Calculated properties

In$_2$AlP$_2$Sb (I-4m2, #119), Pb$_{\mathrm{In}}$ center, substitution level 1/10
functional: vdW-DF-cx
calculated energy separation between the highest filled and lowest empty states: 0.000 eV

MgScB4 (Pmmm), neutral B vacancy (site 2 of 2), 24-atom cell
functional: DFT-PBEsol
average DOS within approximately ±0.4 eV of the Fermi level: 0.260 states/eV per atom

TiSi, thin (010)-oriented layer, ≈8 Å thick, Ti → Ta substitution at the outermost Ti sites
functional: DFT-PBEsol
WF: 3.99 eV

Hf$_2$TiC$_3$ (I4/mmm, #139), B$_{\mathrm{C}}$ center (next to 5 Hf and 1 Ti), substitution level 1/15
functional: DFT (r2SCAN)
ΔE$_{sub}$: 1.46 eV

Sc$_2$AlGaSiO$_8$ (Cm, #8)
functional: SevenNet-0 (machine-learned potential)
formation energy per atom: -2.79 eV/atom

L11 CoPt (R-3m), (10-10) surface, 4.7 Å film
functional: DFT-PBE
average DOS within approximately ±0.2 eV of the Fermi level: 1.280 states/eV per atom
spin polarisation in the vicinity of the Fermi level: -69.62 %
maximum local spin moment: 2.010 μB

BN (P-6m2, #187), 2D slab, 4L
functional: rev-vdW-DF2
cleavage energy: 0.39 J/m2

Co$_2$AgCu(010) surface (Cm, #8), thickness t = 3.9 Å
functional: DFT-PBEsol
specific surface energy: 1.92 J/m2

Pb$_2$SeS, 2D slab
functional: WC
direction-averaged hole mass m$_h$ (harmonic mean): 0.156 mₑ

Si$_3$C (P3m1, #156), N$_{\mathrm{C}}$ center, substitution level 1/9
functional: GFN1-xTB (tight binding)
average DOS within approximately ±0.4 eV of the Fermi level: 0.217 states/eV per atom

LiNbO3-type MnTiO$_3$, neutral Va$_{\mathrm{Mn}}$ center, 40-atom supercell, referenced to the pure elements
functional: DFT (r2SCAN)
remark: doubtful: it includes the strain energy of another functional's geometry
energy of formation: 3.15 eV

SiGe (P63mc), neutral Ge vacancy (site 2 of 2), 32-atom cell
functional: DFT (r2SCAN)
average outward relaxation of the first-neighbor shell around the defect: -0.133 Å
largest displacement of a host atom: 0.173 Å

KLaTi$_2$O$_6$(100) surface (I-42m, #121), thickness t = 8.2 Å
functional: DFT-PBEsol
mean nearest-neighbour distance: 1.993 Å
extent of the slab's atomic coordinates along the surface normal: 7.507 Å
minimum atomic pair distance r$_{min}$: 1.763 Å

ZrOS (P213), Se substituting for S, 1 in 8
functional: DFT-PBE
calculated width of the largest electronic gap close to E$_F$: 2.354 eV
calculated energy separation between the highest filled and lowest empty states: 2.354 eV

hexagonal WO3 (P6/mmm), (11-20) surface, 4.9 Å film
functional: MACE-MPA-0 (machine-learned potential)
specific surface energy: 1.50 J/m2

ZnGa$_2$S$_4$, 2D slab
functional: r2SCAN+D4
VBM depth below vacuum: 5.48 eV

Ta$_3$CN$_2$ (Amm2, #38)
functional: DFT (r2SCAN)
average DOS within approximately ±0.4 eV of the Fermi level: 0.213 states/eV per atom

Sr$_3$CdIrO$_6$ (R-3c, #167)
functional: hybrid DFT (HSE06)
maximum local spin moment: 0.460 μB

Fe2Pt3Ni3 (P4mm)
functional: WC
average DOS within approximately ±0.4 eV of the Fermi level: 0.920 states/eV per atom
spin polarisation in the vicinity of the Fermi level: -48.27 %
maximum local spin moment: 3.047 μB

Sb$_4$SSe$_3$Te$_2$ (P1, #1), neutral Se$_{\mathrm{Te}}$ center (site 2 of 2), 30-atom supercell
functional: rev-vdW-DF2
average outward relaxation of the first-neighbor shell around the defect: -0.025 Å
largest displacement of a host atom: 0.043 Å

WReO6 (P4/mmm), neutral O vacancy (next to 2 Re), 32-atom cell, from the pure elements
functional: DFT-PBEsol
remark: doubtful: it includes the strain energy of another functional's geometry
energy of formation: 4.43 eV

MoAs (P6$_3$/mmc, #194), P$_{\mathrm{As}}$ center, 6.25% P substitution
functional: DFT-PBEsol
average DOS within approximately ±0.4 eV of the Fermi level: 0.474 states/eV per atom

CuAu-ordered Ga2SbAs (P-4m2), Zn substituting for Ga, 1 in 16
functional: PBE+D3
remark: doubtful: it includes the strain energy of another functional's geometry
ΔE$_{sub}$: 0.47 eV

CoRuSi$_4$ (P4/mmm, #123)
functional: DFT (LDA)
V/N: 13.3 Å³ per atom

GaAlNP (Pmn21)
functional: DFT (r2SCAN)
Debye temperature Θ$_D$ from the average sound velocity: 554.6 K

TiO, thin (10-11)-oriented layer, ≈7 Å thick, O → Se substitution at the outermost O sites
functional: AM05
average DOS within approximately ±0.2 eV of the Fermi level: 0.696 states/eV per atom

Th$_2$SiGe, thin (010)-oriented layer, ≈12-Å-thick layer, indices in the ordered crystal's lattice basis
functional: DFT (r2SCAN)
WF: 3.34 eV

fcc Ni
functional: DFT-PBE
average DOS within approximately ±0.2 eV of the Fermi level: 1.695 states/eV per atom
Fermi velocity averaged over the Fermi surface: 2.758 10⁵ m/s
spin polarisation in the vicinity of the Fermi level: -79.49 %
maximum local spin moment: 0.627 μB
experiment: ordered moment = 0.6 μB (fcc, for Ni, 0 K, neutron diffraction)

Zr$_2$CN (P4/mmm, #123), S$_{\mathrm{N}}$ center, substitution level 1/8
functional: DFT-PBEsol
average DOS within approximately ±0.4 eV of the Fermi level: 0.257 states/eV per atom

HfTi$_3$N$_2$(010) surface (Amm2, #38), thickness t = 6.9 Å
functional: DFT (r2SCAN)
WF: 3.60 eV

In2Al2AsSb3 (Pm), Te substituting for As (site 1 of 2), 1 in 4
functional: DFT-PBE
calculated energy separation between the highest filled and lowest empty states: 0.000 eV

Ge$_3$Si (P3m1, #156), neutral Ge$_{\mathrm{Si}}$ center, 36-atom host supercell, Ge-rich regime
functional: DFT-PBEsol
remark: doubtful
energy of formation: 0.11 eV